Simulation summary

[ωB97X-D3(BJ)] gas-phase oxidative addition Ru(C2H5)Cp(CO) + PH3 → RuH(C2H5)(PH2)Cp(CO): activation entropy at 298 K and 1 bar (from separated reactants, singlet path) = -148.2 J/(mol K), zero-point contribution to the activation enthalpy (from separated reactants, singlet path) = 8.4 kJ/mol
[ωB97X-D3(BJ)] protolytic ligand substitution of TaBr5(g) with (CH3)2NNH2(g) that produces Ta(CH3N(CH3)NH)Br4(g) and releases HBr(g): activation entropy at 298 K and 1 bar (from separated reactants, singlet path) = -189.5 J/(mol K), zero-point contribution to the activation enthalpy (from separated reactants, singlet path) = -9.0 kJ/mol
[ωB97X-D3(BJ)] gas-phase formation of Al(C2H5)2(PH2) and C2H6 from Al(C2H5)3 and PH3 by protonolysis: activation entropy at 298 K and 1 bar (from separated reactants, singlet path) = -154.8 J/(mol K), zero-point contribution to the activation enthalpy (from separated reactants, singlet path) = 4.1 kJ/mol
[ωB97X-D3(BJ)] gas-phase protolysis Ru(CH3)Cp(CO)2 + HI → Ru(CH3)I(CO)2 + CpH: activation entropy at 298 K and 1 bar (from separated reactants, singlet path) = -146.9 J/(mol K), zero-point contribution to the activation enthalpy (from separated reactants, singlet path) = 1.7 kJ/mol
[ωB97X-D3(BJ)] addition channel of the gas-phase OsO4 + H2S reaction leading to OsO3(OH)(SH): activation entropy at 298 K and 1 bar (from separated reactants, singlet path) = -135.9 J/(mol K), zero-point contribution to the activation enthalpy (from separated reactants, singlet path) = 1.1 kJ/mol
[ωB97X-D3(BJ)] gas-phase abstraction Cu(P(CH3)3)(acac) + H → Cu(P(CH2)(CH3)2)(acac) + H2, acac: acetylacetonate: activation entropy at 298 K and 1 bar (from separated reactants, doublet path) = -89.9 J/(mol K), zero-point contribution to the activation enthalpy (from separated reactants, doublet path) = -6.3 kJ/mol
[ωB97X-D3(BJ)] gas-phase ligand-exchange reaction Pt(CH2CHCH2)2 + Ga(CH3)3 → Pt(CH2CHCH2)(CH3) + Ga(CH2CHCH2)(CH3)2: activation entropy at 298 K and 1 bar (from separated reactants, singlet path) = -195.3 J/(mol K), zero-point contribution to the activation enthalpy (from separated reactants, singlet path) = 6.9 kJ/mol
[ωB97X-D3(BJ)] gas-phase ligand-exchange reaction Co(CH2CHCH2)(CO)3 + SiH2I2 → CoI(CO)3 + SiH2ICH2CHCH2: activation entropy at 298 K and 1 bar (from separated reactants, triplet path) = -147.1 J/(mol K), zero-point contribution to the activation enthalpy (from separated reactants, triplet path) = -8.7 kJ/mol
[ωB97X-D3(BJ)] gas-phase addition WOF4 + SiCl(CH3)3 → W(Si(CH3)3(O))ClF4: activation entropy at 298 K and 1 bar (from separated reactants, singlet path) = -179.7 J/(mol K), zero-point contribution to the activation enthalpy (from separated reactants, singlet path) = 3.6 kJ/mol
[ωB97X-D3(BJ)] the gas-phase abstraction Co(EtCp)2 + CH3 → Co(cyclo[C(CH2CH2)CHCHCHCH])(EtCp) + CH4: activation entropy at 298 K and 1 bar (from separated reactants, triplet path) = -137.0 J/(mol K), zero-point contribution to the activation enthalpy (from separated reactants, triplet path) = -3.3 kJ/mol
[ωB97X-D3(BJ)] gas-phase protonolysis MoO2F2 + (CH3)3CNH2 → MoO2((CH3)3CNH)F + HF: activation entropy at 298 K and 1 bar (from separated reactants, singlet path) = -180.4 J/(mol K), zero-point contribution to the activation enthalpy (from separated reactants, singlet path) = -3.1 kJ/mol
[ωB97X-D3(BJ)] the gas-phase reaction CoCp2 + Si(OCH3)(OSiH3)3 → Co(CH3O)Cp + Si(OSiH3)3(cyclo[CHCHCHCHCH]), second reactant: a molecular model of a methoxy group; surface modeled: silica (remark: another of the model's groups binds in the highest saddle, which may lie too low): activation entropy at 298 K and 1 bar (from separated reactants, quartet path) = -223.7 J/(mol K), zero-point contribution to the activation enthalpy (from separated reactants, quartet path) = 5.3 kJ/mol
[ωB97X-D3(BJ)] gas-phase insertion pathway from SiH(CH3)3 + SiCl2 to CH3SiH(CH3)SiCl2CH3: activation entropy at 298 K and 1 bar (from separated reactants, singlet path) = -177.3 J/(mol K), zero-point contribution to the activation enthalpy (from separated reactants, singlet path) = 4.9 kJ/mol
[ωB97X-D3(BJ)] gas-phase formation of Hf(CH3O)(OH)3 and CH3OH from Hf(CH3O)2(OH)2 and H2O by protonolysis: activation entropy at 298 K and 1 bar (from separated reactants, singlet path) = -172.9 J/(mol K), zero-point contribution to the activation enthalpy (from separated reactants, singlet path) = 3.5 kJ/mol
[ωB97X-D3(BJ)] gas-phase formation of ZrClI3 and HCl from ZrCl2I2 and HI by protonolysis: activation entropy at 298 K and 1 bar (from separated reactants, singlet path) = -148.3 J/(mol K), zero-point contribution to the activation enthalpy (from separated reactants, singlet path) = -3.0 kJ/mol
[ωB97X-D3(BJ)] gas-phase oxidative addition of CH4 to Pt(CH2CHCH2)2 to form PtH(CH2CHCH2)2(CH3): activation entropy at 298 K and 1 bar (from separated reactants, singlet path) = -127.5 J/(mol K), zero-point contribution to the activation enthalpy (from separated reactants, singlet path) = -2.7 kJ/mol
[ωB97X-D3(BJ)] the gas-phase ligand exchange MoH2(EtCp)2 + SiH3N(CH3)2 → MoH(N(CH3)2)(EtCp)2 + SiH4: activation entropy at 298 K and 1 bar (from separated reactants, singlet path) = -227.8 J/(mol K), zero-point contribution to the activation enthalpy (from separated reactants, singlet path) = 8.5 kJ/mol
[ωB97X-D3(BJ) (ωB97X-V for some structures)] gas-phase reaction WOF4 + SiH3N(CH3)2 → WO(N(CH3)2)F3 + SiH3F: activation entropy at 298 K and 1 bar (from separated reactants, singlet path) = -199.1 J/(mol K), zero-point contribution to the activation enthalpy (from separated reactants, singlet path) = 8.6 kJ/mol
[ωB97X-D3(BJ)] Ta(CH3)3Cl2 + CH3 → Ta(CH2)(CH3)2Cl2 + CH4 (abstraction, gas phase): activation entropy at 298 K and 1 bar (from separated reactants, doublet path) = -120.2 J/(mol K), zero-point contribution to the activation enthalpy (from separated reactants, doublet path) = -1.3 kJ/mol
[ωB97X-D3(BJ)] gas-phase formation of BF3 and HBr from BBrF2 and HF by protonolysis: activation entropy at 298 K and 1 bar (from separated reactants, singlet path) = -143.3 J/(mol K), zero-point contribution to the activation enthalpy (from separated reactants, singlet path) = -3.0 kJ/mol
[ωB97X-D3(BJ)] gas-phase formation of GeCl2I2 and HCl from GeCl3I and HI by protonolysis: activation entropy at 298 K and 1 bar (from separated reactants, singlet path) = -140.1 J/(mol K), zero-point contribution to the activation enthalpy (from separated reactants, singlet path) = -1.7 kJ/mol
[ωB97X-D3(BJ)] Mo(N(CH3)2)4(g) + N2H4(g) → Mo(N(CH3)2)3(NH2NH)(g) + HN(CH3)2(g): activation entropy at 298 K and 1 bar (from separated reactants, singlet path) = -182.6 J/(mol K), zero-point contribution to the activation enthalpy (from separated reactants, singlet path) = -0.3 kJ/mol
[ωB97X-D3(BJ)] gas-phase oxidative addition of Si2H6 to IrCl3 to form Ir(SiH3)2Cl3: activation entropy at 298 K and 1 bar (from separated reactants, triplet path) = -177.5 J/(mol K), zero-point contribution to the activation enthalpy (from separated reactants, triplet path) = 3.6 kJ/mol
[ωB97X-D3(BJ)] the gas-phase protolysis Ni(CH2CHCH2)2 + PH3 → Ni(CH2CHCH2)(PH2) + CH3CHCH2: activation entropy at 298 K and 1 bar (from separated reactants, singlet path) = -142.1 J/(mol K), zero-point contribution to the activation enthalpy (from separated reactants, singlet path) = 2.5 kJ/mol